With DFT-r2SCAN, we obtain for In4S2Te3Se in P1 ((010) plane strained biaxially by -1%) an energy relative to the unstrained structure of 0.763 meV atom⁻¹ and an average in-plane normal stress (+ tensile, − compressive) of -0.379 GPa.
Calculations on Sb2S2Te in R-3m ((0001) plane strained biaxially by +0.75%) with PET-OMAD-S+D3(BJ) (machine-learned potential) yield an energy relative to the unstrained structure of 0.660 meV atom⁻¹ and an average in-plane normal stress (+ tensile, − compressive) of 0.540 GPa.
Calculations on lithia in P42/mnm ((001) plane strained biaxially by +3%) with WC yield an energy relative to the unstrained structure of 6.540 meV atom⁻¹ and an average in-plane normal stress (+ tensile, − compressive) of 3.589 GPa.
Calculations on LiSeSbS in Pm (+4.5% shear strain between [001] and [010]) with DFT-r2SCAN yield an energy relative to the unstrained structure of 1.924 meV atom⁻¹ and a stress in shear of 0.563 GPa.
Calculations on Al6Cu2RhPt3 in I4mm ((001) plane strained biaxially by +2%) with vdW-DF2 (remark: doubtful) yield an energy relative to the unstrained structure of 5.855 meV atom⁻¹.
With GFN1-xTB (tight binding), we obtain for Ga2PAs in P3m1 ((0001) plane strained biaxially by +1%) an energy relative to the unstrained structure of 2.029 meV atom⁻¹ and an average in-plane normal stress (+ tensile, − compressive) of 1.381 GPa.
With PET-OMat-S (machine-learned potential), we obtain for TiNbGaAl in Pmmm (+1% biaxial strain in the (100) plane) an energy relative to the unstrained structure of 1.757 meV atom⁻¹ and an average in-plane normal stress (+ tensile, − compressive) of 1.416 GPa.
With r2SCAN+D4, we obtain for SrZnO2 in R-3m (-1% biaxial strain in the (10-10) plane) an energy relative to the unstrained structure of 1.661 meV atom⁻¹ and an average in-plane normal stress (+ tensile, − compressive) of -1.431 GPa.